orthorhombic YB2C [Pmma] was studied in PBEsol+U, where its density of states within about 0.2 eV of the Fermi level equals 0.243 states/eV per atom.
tetragonal AuHf2As4 [P-4m2] was studied in HSE06, where its density of states within about 0.2 eV of the Fermi level equals 0.145 states/eV per atom.
rhombohedral MoTi3C3N [R3m] ((10-10)-plane biaxial strain: -0.75%) was studied in HSE06, where its density of states within about 0.2 eV of the Fermi level equals 0.287 states/eV per atom.
Within PBEsol, Ru2CoAgAl6 [Amm2] (at 10 GPa) is found to have a density of states within about 0.2 eV of the Fermi level of 0.352 states/eV per atom.
hexagonal InHf2P [P63/mmc] was studied in HSE06, where its density of states within about 0.2 eV of the Fermi level equals 0.217 states/eV per atom.
Within HSE06, Mn2Ni4PtPd [Pmmm] (+1.5% biaxial strain in the (001) plane) is found to have a density of states within about 0.2 eV of the Fermi level of 0.308 states/eV per atom, a spin polarisation near the Fermi level of -13.80 %, a largest spin moment on one atom of 4.240 μB, an energy relative to the unstrained cell of 0.174 meV/atom and a mean in-plane stress, positive in tension of 0.367 GPa.
tetragonal PtIrCo6 [P4/mmm] was studied in PBEsol, where its density of states within about 0.2 eV of the Fermi level equals 1.505 states/eV per atom, its spin polarisation near the Fermi level equals -24.10 % and its largest spin moment on one atom equals 1.692 μB.
orthorhombic Sn2Cu5Pd [Pmm2] was studied in HSE06, where its density of states within about 0.2 eV of the Fermi level equals 0.233 states/eV per atom.
tetragonal V4W [I4/m] ((001)-plane biaxial strain: +2%) was studied in rev-vdW-DF2, where its density of states within about 0.2 eV of the Fermi level equals 1.473 states/eV per atom.
Within PBEsol, rhombohedral Co3MoSi4 [R3] is found to have a density of states within about 0.2 eV of the Fermi level of 0.750 states/eV per atom.
tetragonal CuPt4CoW2 [P4/mmm] was studied in TM, where its density of states within about 0.2 eV of the Fermi level equals 1.053 states/eV per atom, its spin polarisation near the Fermi level equals 4.14 % and its largest spin moment on one atom equals 1.657 μB.
Within PBEsol+SOC, tetragonal Al4Nb2Lu [I4/mmm] is found to have a density of states within about 0.2 eV of the Fermi level of 0.497 states/eV per atom.
Within r2SCAN+rVV10, orthorhombic TiOBr [Pmmn] is found to have a density of states within about 0.2 eV of the Fermi level of 0.543 states/eV per atom.
Within rMS-RPBEl, tetragonal AuRuTi4 [P4/mmm] (same cell size and shape as Zr4RuAu) is found to have a density of states within about 0.2 eV of the Fermi level of 0.779 states/eV per atom.
LuPt2Al2 [P4/nmm] was studied in r2SCAN+SOC (remark: doubtful), where its density of states within about 0.2 eV of the Fermi level equals 0.425 states/eV per atom.
Within N12-SX, Y2AsSb [P3m1] (at 6 GPa) is found to have a density of states within about 0.2 eV of the Fermi level of 0.126 states/eV per atom.
rhombohedral GaZr2B [R-3m] (+1% biaxial (11-20) strain at constant perpendicular cell length) was studied in HSE06, where its density of states within about 0.2 eV of the Fermi level equals 0.432 states/eV per atom and its mean Fermi velocity equals 4.891 10⁵ m/s.
Within MS0, tetragonal In4IrLu5 [P4/mmm] is found to have a density of states within about 0.2 eV of the Fermi level of 0.629 states/eV per atom.
tetragonal Fe2CrCSn [P4/mmm] ((001)-plane biaxial strain: +2%) was studied in LDA (VWN), where its density of states within about 0.2 eV of the Fermi level equals 0.963 states/eV per atom, its spin polarisation near the Fermi level equals -11.55 % and its largest spin moment on one atom equals 1.117 μB.
Within PBEsol, Sc4MnPd2Zn [R-3m] is found to have a density of states within about 0.2 eV of the Fermi level of 0.688 states/eV per atom, a shear modulus (Hill average) of 43.87 GPa, a Young's modulus (Hill average) of 116.2 GPa, an elastic constant C11 of 169.4 GPa, an elastic constant C12 of 86.62 GPa and an elastic constant C13 of 76.03 GPa.
cubic Ni3FeS4 [P-43m] ((001)-plane biaxial strain: +3%) was studied in MGGAC (remark: doubtful), where its density of states within about 0.2 eV of the Fermi level equals 0.504 states/eV per atom and its largest spin moment on one atom equals 2.527 μB.
Within HSE12s, tetragonal Al2CdMn [I4/mmm] (same cell size and shape as MnGaAl2) is found to have a density of states within about 0.2 eV of the Fermi level of 0.393 states/eV per atom, a spin polarisation near the Fermi level of -24.12 % and a largest spin moment on one atom of 4.365 μB.
monoclinic Ni5Nb [C2/m] was studied in r²SCAN, where its density of states within about 0.2 eV of the Fermi level equals 0.799 states/eV per atom.
Within r²SCAN, tetragonal CuMn4Hf5 [P4/mmm] is found to have a density of states within about 0.2 eV of the Fermi level of 1.229 states/eV per atom, a spin polarisation near the Fermi level of -52.23 % and a largest spin moment on one atom of 3.365 μB.
trigonal Sn3Pd2 [P-3m1] was studied in BEEF-vdW, where its density of states within about 0.2 eV of the Fermi level equals 0.458 states/eV per atom.
rhombohedral Zn2Cu2Pd [R-3m] was studied in PBEsol, where its density of states within about 0.2 eV of the Fermi level equals 0.237 states/eV per atom.
Within OFR2, HfZrI4Cl2 [C2] (+2% biaxial strain in the (001) plane, other dimensions held) (remark: doubtful) is found to have a density of states within about 0.2 eV of the Fermi level of 0.408 states/eV per atom.
hexagonal Pb2Ba [P6/mmm] was studied in rev-vdW-DF2, where its density of states within about 0.2 eV of the Fermi level equals 0.691 states/eV per atom and its mean Fermi velocity equals 5.697 10⁵ m/s.
tetragonal Cu2UGe2 [P4/nmm] was studied in PBEsol, where its density of states within about 0.2 eV of the Fermi level equals 1.589 states/eV per atom, its spin polarisation near the Fermi level equals 80.55 % and its largest spin moment on one atom equals 2.035 μB. In experiments on Cu2UGe2 (ThCr2Si2 type, I4/mmm), the ordered moment is 1.6 μB (for U).
tetragonal PdPt5Ta4 [P4/mmm] (+3% [100] uniaxial strain) was studied in PBEsol, where its density of states within about 0.2 eV of the Fermi level equals 0.709 states/eV per atom and its uniaxial stress, positive in tension equals 7.951 GPa.
La2Rh2PdSn3 [Amm2] was studied in r²SCAN, where its density of states within about 0.2 eV of the Fermi level equals 0.573 states/eV per atom.
ZrTaCrC [P-6m2] was studied in WC, where its density of states within about 0.2 eV of the Fermi level equals 1.117 states/eV per atom, its spin polarisation near the Fermi level equals -1.41 % and its largest spin moment on one atom equals 0.736 μB.